DFT results

Task: estimate the r2SCAN+rVV10 with HSE06 band edges result for tetragonal InGaP₂(100) [zincblende (110)] on a cubic Ge(110) substrate.
Answer: VBM of InGaP₂ relative to Ge -0.950 eV and CBM of InGaP₂ relative to Ge 0.160 eV

Task: estimate the r2SCAN+rVV10 result for orthorhombic ZnGeN₂(010) covered by tetragonal SrWO₄(001).
Answer: W_sep 1.72 J/m2, minimum atom–atom distance between film and substrate 1.82 Å and interface dipole Δ -0.189 eV